DFT results

Compound & Space group & Method & ΔHf [eV/atom] \\
\hline
Ag4ICl3 & I-42m & r2SCAN+rVV10 & -0.50 \\
Na6CuF8 & I4/mmm & r2SCAN & -2.73 \\
K3Na3PbI8 & R-3m & r2SCAN+rVV10 & -1.41 \\
tetragonal Mg4MnPt5 & P4/mmm & r2SCAN & -0.87 \\